Calculated properties

Formula & Case & Method & Remark & Total co-adsorption energy of the two molecules in the initial state, negative for binding [eV] \\
\hline
β-Si$_3$N$_4$(0001) surface with 6.0 NH$_2$ and 6.0 NH groups per nm² & etch step (*N)2(*NH)Si(NH2) + HCl(g) + H2O(g) → (*N)2(*NH)SiCl + H2O(g) + NH3(g) (HCl replacing NH2, with H2O as the proton's relay), 1.50 nm² cell & ωB97M-V//r2SCAN+rVV10 with a CCSD(T) cluster correction & not checked against measurements; a proton is already shared or passed in the adsorbed state & -1.53 \\